Computed values

TiSi2 (space group Fddd), free-standing 2.03 nm diameter [100] nanowire, with a the shortest axis and c the longest, 111 atoms per repeat, as Ti37Si74 / r2SCAN meta-GGA (remark: not checked against measurements) / E − E$_{bulk}$ per atom at 0 K: 0.342 eV/atom / effective surface energy γ$_{eff}$ at 0 K (excess energy per nominal area): 1.99 J m⁻²
titanium (space group P6$_{3}$/mmc), freestanding 1.16-nm-thick (0001)-oriented thin film, 5-layer slab / r2SCAN meta-GGA (remark: not checked against measurements; magnetic here, unlike the bulk, perhaps spuriously) / E − E$_{bulk}$ per atom at 0 K: 0.369 eV/atom / effective surface energy γ$_{eff}$ at 0 K (excess energy per nominal area): 1.98 J m⁻²
iridium (space group Fm$\bar{3}$m), free-standing [111] nanowire (d = 1.52 nm), 85 atoms per period / RPBE on rescaled r2SCAN geometries (remark: not checked against measurements) / E − E$_{bulk}$ per atom at 0 K: 0.639 eV/atom / effective surface energy γ$_{eff}$ at 0 K (excess energy per nominal area): 2.68 J m⁻²
hafnium disilicide (space group Cmcm), free-standing [100] nanowire (d = 0.92 nm), Hf$_{5}$Si$_{10}$ per period, 15 atoms in total / PBEsol on rescaled r2SCAN geometries (remark: not checked against measurements; partly reconstructed from the ideal cut) / E − E$_{bulk}$ per atom at 0 K: 0.880 eV/atom / effective surface energy γ$_{eff}$ at 0 K (excess energy per nominal area): 2.03 J m⁻²
tantalum arsenide (space group I4$_{1}$md), freestanding 2.34-nm-thick (001)-oriented thin film, 16 atomic planes, top and bottom surfaces differ, upper one terminated by Ta / r2SCAN meta-GGA (remark: not checked against measurements; the relaxation wasn't fully converged; magnetic here, unlike the bulk, perhaps spuriously) / E − E$_{bulk}$ per atom at 0 K: 0.204 eV/atom / effective surface energy γ$_{eff}$ at 0 K (excess energy per nominal area): 2.21 J m⁻²
ScAl$_{2}$ (space group Fd$\bar{3}$m), freestanding 0.36-nm-thick (110)-oriented thin film, 3-layer slab, Al-terminated on both sides / RPBE on rescaled r2SCAN geometries (remark: not checked against measurements) / energy per atom relative to the bulk crystal at 0 K (excess atoms referenced to Al metal): 0.824 eV/atom / E$_{excess}$/A$_{nominal}$ at 0 K (surplus atoms vs. metallic Al): 1.28 J m⁻²
W2N (space group I41/amd), free-standing 0.8 nm diameter [100] nanowire, 18 atoms per repeat, as W12N6 / PBEsol on rescaled r2SCAN geometries (remark: not checked against measurements; partly reconstructed from the ideal cut) / E − E$_{bulk}$ per atom at 0 K: 0.962 eV/atom / effective surface energy γ$_{eff}$ at 0 K (excess energy per nominal area): 2.58 J m⁻²
Ni2Al3 (space group P-3m1), free-standing 1.8 nm thick (10-10) film, 16 atomic layers, both faces Al-terminated / RPBE on rescaled r2SCAN geometries (remark: not checked against measurements) / energy per atom relative to the bulk crystal at 0 K (excess atoms referenced to Al metal): 0.130 eV/atom / E$_{excess}$/A$_{nominal}$ at 0 K (surplus atoms vs. metallic Al): 1.35 J m⁻²